Calculated properties

Q: What does LAK with a full core hole on r²SCAN geometries give for an O atom (neighbours Zn at 1.93 Å (which has 4 O), Zn at 2.01 Å (3 O), Ga at 2.02 Å (4 O), Zn at 2.02 Å (4 O); 2.64 Å from the defect) at an O vacancy (charge 0; the missing O was bonded to 2 In, 1 Ga and 1 Zn; nearest metals In at 1.7 Å, Zn at 1.9 Å, Ga at 2.1 Å, In at 2.7 Å and Zn at 3.7 Å) in amorphous In-Ga-Zn oxide (In:Ga:Zn = 2:1:3) (1 eV broadening, energy scale calibrated to ZnO's measured peak) (remark: not checked against measurements; a learned potential made the glass)?
A: The O K-edge σ_abs at peak 1 of 2 is 0.90 Mb and the O K-edge XANES peak height (absolute cross section, 2nd of 2 peaks) is 0.64 Mb.

Q: What does rev-vdW-DF2//r²SCAN+rVV10 give for the reaction N-H* + SiCl4 → N-SiCl3* + HCl (first ligand exchange) on TiN(111) surface with every next-layer N site occupied by NH (A = 0.93 nm² per surface cell) (remark: r2SCAN+rVV10 missed its lab check on barriers; a higher saddle may lie on the way)?
A: The transition-state energy relative to the adsorbed state is 1.13 eV, the transition-state energy relative to the separated reactants is 0.78 eV, the reverse barrier from the adsorbed products is 1.61 eV and the ΔE‡_overall, largest rise from any state to a subsequent one, desorption step included is 1.13 eV.

Task: estimate the r²SCAN result for Te on As's site next to a vacancy of As in zinc-blende GaAs in F-43m (net spin 0 μB at charge +2 and 1 μB at charge +1) (remark: one charge is never the lowest (negative U); this method missed its lab check).
Answer: transition level ε(2+/+) measured from the VBM 0.39 eV and transition level ε(2+/+) measured down from the CBM 0.57 eV

Q: What does HSE give for Si on Ga's site with added H near the interface of amorphous SiO2 on β-Ga2O3(-201) (β-Ga2O3, 2.5 Å from interface 1) (remark: one site in one model; its depth differs with its charge; not checked against measurements)?
A: The binding energy (positive if bound) relative to interstitial H 5.2 Å into the β-Ga2O3 (Fermi level at the VBM of β-Ga2O3) is 0.18 eV, the binding energy (positive if bound) relative to interstitial H 5.2 Å into the β-Ga2O3 (Fermi level at mid-gap of β-Ga2O3) is 0.18 eV and the binding energy (positive if bound) relative to interstitial H 5.2 Å into the β-Ga2O3 (Fermi level at the CBM of β-Ga2O3) is -0.12 eV.

Task: estimate the r²SCAN+rVV10 result for (Al, Gd)-codoped Hf0.5Zr0.5O2 in the antipolar Pbca structure (6.25% and 6.25% cation substitution, respectively, with compensating vacancies at 3.12% of O sites) (fully relaxed Hf14Zr14Al2Gd2O62 supercell, one special quasi-random structure) (remark: not checked against measurements).
Answer: shortest lattice parameter of the pseudocubic cell 5.044 Å, length of the middle pseudocubic axis 5.071 Å and max(apc, bpc, cpc) 5.203 Å

Task: estimate the r²SCAN+rVV10 result for CO2/Ti(0001), clean surface (molecular adsorption, coverage 0.84 nm⁻²) (remark: the slab's magnetism is unchecked; the slab's magnetism is probably much exaggerated; some Bader basins are ill defined).
Answer: q_ads (Bader, net) -2.16 e

Q: What does r²SCAN give for a Si vacancy near the interface of HfO2/SiO2 on Si (001) (in Si, 4.4 Å from interface 1 (upper Si(001) face in contact with SiO2), site coordinated by 4 Si) (remark: one site in one model; a nearby site is lower; a lower state of another sort isn't counted; the defect moves or rebonds away from this site; a broken-symmetry spin state; the same calculation in HSE06 missed its lab check)?
A: The effective Hubbard correlation energy U of the defect at charge -1 is 0.47 eV.

Q: What does optB86b-vdW on r²SCAN geometries give for Au impurity in orthorhombic TiSi in Pnma (chemical-potential range limited by precipitation of the pure elements or by vacancies forming spontaneously, without other compounds as competing phases) (remark: the same calculation in r2SCAN missed its lab check)?
A: The activation energy for Ti-vacancy-mediated diffusion at equilibrium under Ti-rich conditions, referenced to the most stable site is 9.25 eV, the Q (V_Si mechanism, equilibrium, Ti-rich, from the most stable site) is 4.08 eV, the Q (V_Ti mechanism, equilibrium, Si-rich, from the most stable site) is 4.61 eV and the activation energy for Si-vacancy-mediated diffusion at equilibrium under Si-rich conditions, referenced to the most stable site is 5.62 eV.

Q: What does r²SCAN give for the oxygen-beryllium pair (O_C–Be_C) in cubic diamond (C) (M_tot = 1 μ_B at q = +1, M_tot = 0 μ_B at q = 0) (remark: such values missed their lab check)?
A: The PL FWHM (0 K, electron capture, initial charge +1) is 0.41 eV.

Q: What does RPBE give for an ordered substitutional alloy with Y occupying 1/4 of the Al sites in AlN in P63mc (wurtzite phase, neutral Al3YN4 cell with P3m1 symmetry, Y ordered in complete (0001) layers, under uniaxial tensile stress along [0001]) (remark: the cell distorts with no load, and only one orientation of that was followed; a plane has slipped, so the cell is no longer wurtzite)?
A: The tensile stress (true) at 1% extension is 3.09 GPa, the tensile stress (true) at 2.5% extension is 7.67 GPa, the tensile stress (true) at 5% extension is 14.8 GPa, the tensile stress (true) at 7.5% extension is 20.9 GPa and the tensile stress (true) at 10% extension is 25.3 GPa.

Q: What does r²SCAN with a full core hole give for an O atom (neighbours Ga at 1.81 Å (which has 4 O), In at 2.09 Å (6 O), In at 2.14 Å (6 O)) in amorphous InGaZnO4 (cooled at 270 K/ps) (defect-free, quenched sample 6, 1 eV broadening, energy scale calibrated to ZnO's measured peak) (remark: not checked against measurements; a learned potential made the glass)?
A: The O K-edge σ_abs at peak 1 of 2 is 1.10 Mb and the O K-edge XANES peak height (absolute cross section, 2nd of 2 peaks) is 0.80 Mb.

Q: What does r²SCAN+rVV10 give for a C atom (bonded to 3 H and C; one of 3 alike) of intact adsorbed GaEt3 on clean (001)-oriented monoclinic HfO2 surface (surface coverage 0.95 nm⁻²) (remark: the surface is metastable, as it has a lower form)?
A: The d_min(C–H) is 1.09 Å, the longest C–H bond is 1.10 Å, the internuclear distance of the carbon-carbon bond is 1.53 Å and the height above the topmost non-hydrogen atom of the adsorbate-free surface is 2.1 Å.

Task: estimate the r²SCAN result for Mn migration by the vacancy mechanism in TiSi2 in Cmcm (on Ti's site, paired with a vacancy of Ti, axes a < c < b).
Answer: Bader charge on Mn in the most stable configuration 0.52 e, magnetic moment of the manganese atom in the minimum-energy configuration 2.88 Bohr magnetons, ground-state relaxation volume -6.9 Å³ and shortest Mn-Si distance in the lowest-energy state 2.53 Å

Task: estimate the TASK on r²SCAN+rVV10 geometries result for P-doped γ-InSe (space group R3m), 6.25% P on the Se sublattice, 1.1×10²¹ cm⁻³ (bulk, neutral dopants in a periodic supercell, site with 3 In neighbors below the layer midplane (along z), pristine r2SCAN+rVV10 lattice constants, 3m site symmetry, SOC neglected) (remark: not checked against measurements; another form is close in energy, and other methods may prefer it).
Answer: depth of the Fermi level below the VBM (pristine host, same hole density, compensating jellium) 0.481 eV

Task: estimate the r²SCAN+rVV10 result for a zero-bias junction of w-Al0.67Sc0.33N(0001) with Ti-terminated TiN(111) on both sides (8 cation planes thick, ordered alloy with zigzag chains of the rarer cation, rock-salt TiN strained to fit the film, abrupt single-domain model, with 1/3 N removed and 1/3 O added for each outermost cation at its top interface, polarized toward the top interface, at the interface that the polarization points away from) (remark: not checked against measurements; the electrode is strained by up to 5.6%).
Answer: areal density of N(film)–Ti(electrode) contacts 25.3 per nm², minimum d(N–Ti) across the interface (film N, electrode Ti) 2.24 Å, average N(film)–Ti(electrode) contact distance 2.31 Å, areal density of Al(film)–Ti(electrode) contacts 14.5 per nm², minimum d(Al–Ti) across the interface (film Al, electrode Ti) 2.63 Å and average Al(film)–Ti(electrode) contact distance 2.86 Å

Q: What does r²SCAN give for cubic BaF2 in Fm-3m (C1 (fluorite) structure, fully relaxed tensile deformation in the [110] direction) (remark: past the first instability in r2SCAN)?
A: The lateral strain ε_lat parallel to [001] at 32.5% axial extension is -3.6 %.

Q: What does r²SCAN on HSE06 geometries give for Hf on Si's site next to S on O's site in α-quartz SiO2 in P3221 (charge +1, spin 1/2, about C1 symmetry, nucleus: Si with 3 O at 1.60 Å and 1 S at 2.13 Å, 2.13 Å from the atom with the most spin) (remark: the isotropic part lacks core polarization)?
A: The Fermi-contact hyperfine coupling a for silicon-29 is 28.4 MHz and the anisotropic ²⁹Si hyperfine constant b (A∥ = a + 2b) is 0.66 MHz.

Task: estimate the HSE06 ΔSCF on r²SCAN+rVV10 geometries result for a surface Ga atom (bonded to 4 O, and to 2 O of the adsorbate; 1.9 Å below the adsorbate-free surface's top heavy atom) beside the adsorbed product of the step OH* + HCOOH → O2CH* + H2O on hydroxylated β-Ga2O3(010), with 5.8 terminal OH and 5.8 bridging OH per nm² (coverage 0.73 per nm²) (remark: its lab check passed, but had no case like this; its calibration, in a metal, may not carry over; the product may have lower forms).
Answer: EB(Ga 2p3/2) (adsorbate-free surface E_vac = 0, calibrated to one experimental line) 1122.85 eV

Task: estimate the r²SCAN+rVV10 result for rhodium at the aluminum position (Rh_Al) in cubic ordered In0.75Al0.25As in P-43m (alloy with ordered site occupancies).
Answer: rhodium Bader net charge at a total defect charge of +2 -0.04 e and rhodium Bader net charge at a total defect charge of +1 -0.03 e

Q: What does HSE06 on r²SCAN geometries give for an O atom (bonded to 2 In and 1 Ga; 3.51 Å from the defect) at interstitial H (charge +1; as a hydroxyl; nearest metals Zn at 2.4 Å, Ga at 2.5 Å, In at 2.6 Å, In at 2.8 Å and In at 2.9 Å) in amorphous mixed oxide of indium, gallium and zinc in the atomic proportions 4:1:1 (remark: such values missed their lab check; a learned potential made the glass)?
A: The oxygen-17 quadrupolar coupling C_Q is 4.88 MHz.

Task: estimate the r²SCAN result for an O atom (bonded to 3 In and 1 Ga; 2.57 Å from the defect) at an O vacancy (charge 0; the missing O was bonded to 2 In and 1 Ga; nearest metals Ga at 1.5 Å, In at 1.9 Å, In at 2.4 Å, In at 3.2 Å and Ga at 3.3 Å) in amorphous indium gallium oxide with an atomic In:Ga ratio of 2:1 (remark: such values missed their lab check; a learned potential made the glass; the sign means little, as η is near 1).
Answer: oxygen-17 quadrupolar coupling C_Q 1.85 MHz and quadrupolar asymmetry 1

Q: What does ωB97M-V/SMD//B3LYP-D4 give for OH⁻ attack on a Zr(OH)3-OZr(OH)3 cluster representing ZrO2 with Zr–O bond rupture in aqueous medium (no added explicit waters, c(etchant) = 1 mol dm⁻³, via hydrolysis) (remark: this method missed its lab check; the metal has fewer neighbors than in many solids, so may react far more easily than its film; the metal may hold too few waters; with so few waters the barrier may be far off; ωB97M-V's barriers on metals are below measured ones; forms with a further bridge, which can be much lower, were left out)?
A: The ΔG‡(25 °C, largest rise from reactants or any earlier minimum) is 82.6 kJ/mol and the log10(k_Eyring/s⁻¹) per bond at 25 °C with 1 mol/L etchant is -1.7.

Task: estimate the PBEsol on rescaled r²SCAN geometries result for interstitial chlorine (Cl_i) in cubic HfN in Fm-3m (lowest-energy site, kick-out configuration with Cl on the N site, Cl coordinated by 4 N and 6 Hf, host N displaced from lattice sites, Cl referenced to Cl2 gas) (remark: not checked against measurements; the small cell strains the interstitial, raising its energy).
Answer: solution energy without ZPE correction 7.48 eV and energy of dissolution (r2SCAN ZPVE included) 7.53 eV

Task: estimate the r²SCAN+rVV10//rev-vdW-DF2 result for the reaction Ni(PF3)4(g) + 1/2 Si2H6(g) → NiSi(s) + 4 PF3(g) + 3/2 H2(g) (remark: this method missed its lab check, putting depositions too far uphill).
Answer: Gibbs free energy change at 200 °C for gaseous reactants and products each at 1 bar -1.62 eV, Gibbs free energy change at 300 °C for gaseous reactants and products each at 1 bar -2.19 eV and Gibbs free energy change at 400 °C for gaseous reactants and products each at 1 bar -2.75 eV

Q: What does HSE06 on r²SCAN+rVV10 geometries give for 2H-MoS2 (P63/mmc) with Cl on 6.25% of the S sites (2.3×10²¹ cm⁻³) (bulk layered crystal, periodic array of neutral dopants, at the undoped r2SCAN+rVV10 lattice, site symmetry 3m, no spin-orbit coupling) (remark: this method missed its lab check; another form is close in energy, and other methods may prefer it)?
A: The optical mass m_opt of the unperturbed host bands filled to the same electron concentration is 0.759 m₀ and the unscreened plasma energy of the undoped host in the rigid-band approximation at the same electron concentration is 2.05 eV.

Task: estimate the LC-ωPBE-D3(BJ)/SMD//B3LYP-D4 result for the aqueous cleavage of the Ti-O bond of Ti(OH)3-OTi(OH)3 (a cluster model of TiO2) by H2SO4 (3 further explicit waters, etchant at 1 mol/L, its parts already together, a path on which the metal first binds the new group) (remark: this method missed its lab check; includes the metal's uptake of water; the metal may hold too few waters; forms with a further bridge, which can be much lower, were left out).
Answer: ΔG of the reactant complex vs. separated reactants (25 °C) -46.9 kJ/mol, relative free energy ΔG of IM1 at 25 °C (bond still intact, new ligand other than water at the metal centre, separated reactants taken as zero) -60.2 kJ/mol, ΔG(separated reactants → TS2) at 25 °C (H transfer) -30.7 kJ/mol, G_rel of intermediate 2 after coordination of a new non-water ligand to the metal and before bond cleavage (25 °C, reference: separated reactants) -48.9 kJ/mol, ΔG(TS3, Ti–O cleavage) vs. separated reactants at 25 °C -21.5 kJ/mol and relative Gibbs energy of the post-reaction complex (25 °C, separated reactants as zero) -30.6 kJ/mol

Q: What does HISS give for C on O's site next to interstitial H in HfZrO4 in Pc (on the O site with 1 Hf + 2 Zr neighbours at a mean 2.11 Å, net spin 0 μB at charge +3 and 1 μB at charge +2, in a metastable form at charge +2) (remark: it has rearranged away from the named sites; one charge is never the lowest (negative U); such values missed their lab check)?
A: The vertical luminescence energy for conduction-band electron capture, initial defect charge +3 is 0.35 eV and the vertical optical ionization energy, electron to the conduction band, initial charge state +2 is 5.75 eV.

Task: estimate the HSE06 ΔSCF result for an O atom (bonded to 1 Si at 1.67 Å and 2 Hf at 2.12 to 2.31 Å; 5.3 Å from the defect's centre; 0.5 Å into the monoclinic HfO2 from the interface) at an O vacancy (charge 0; 1.9 Å into the amorphous SiO2 from the interface) in a stack of m-phase HfO2(001) on an amorphous SiO2 layer (remark: atoms' shifts narrowly missed their lab check; one small model of the interface).
Answer: O 1s core-level shift relative to the mean binding energy inside the defect-free monoclinic HfO2 0.97 eV

Q: What does optB88-vdW//rev-vdW-DF2 give for conversion of the ring species cyclo[CCCH2CH2CHCHCH2CH2]* to cyclo[CCCH2CH2CCHCH2CH2]* with release of H* onto Ir(100) (remark: the same calculation in rev-vdW-DF2 missed its lab check)?
A: The intrinsic activation energy of the surface step, from the adsorbed reactant is 0.26 eV.

Q: What does ωB97M-V/SMD//B3LYP-D4 give for the reaction of H2PO4⁻ with the cyclic Si(OH)2O(SiH2O)2 cluster in water (strained SiO2 model, breaking the Si–O bond of Si(OH)2-O) (extra explicit waters: 3, etchant: 1 M, mechanism: associative) (remark: this method missed its lab check)?
A: The ΔE‡_elec(gas) contribution to ΔG‡ (25 °C) is -158.3 kJ/mol, the ΔΔG‡_solv (continuum model, 25 °C) is 154.7 kJ/mol, the zero-point correction to the Gibbs free energy barrier at 25 °C is 4.8 kJ/mol, the thermal enthalpy component of the free energy barrier at 25 °C is -2.1 kJ/mol and the entropic contribution (−TΔS‡) to the Gibbs free energy of activation at 25 °C is 60.4 kJ/mol.

Task: estimate the binary-encounter-Bethe (BEB) theory on G0W0 levels//ωB97X-D3(BJ) result for gaseous TeO (name: tellurium monoxide) (remark: this method missed its lab check).
Answer: total electron ionization (EI) cross-section maximum 6.47 Å²

Task: estimate the HSE06 on r²SCAN geometries result for an In atom (bonded to 5 O; 3.80 Å from the defect) at an O vacancy with one H 4.2 Å away (charge -1; as H on metal; the missing O was bonded to 1 In and 3 Zn; the metals nearest to the vacant site are Ga at 1.5 Å, In at 1.8 Å, Zn at 2.5 Å, Zn at 2.6 Å and Zn at 3.3 Å) in amorphous In-Ga-Zn oxide (In:Ga:Zn = 1:1:4) (remark: such values missed their lab check, which had only other elements; a learned potential made the glass; metals trap two of the electrons, and in HSE06 such forms are almost never as stable as charge +1).
Answer: ¹¹⁵In nuclear quadrupole coupling constant (C_Q) -55 MHz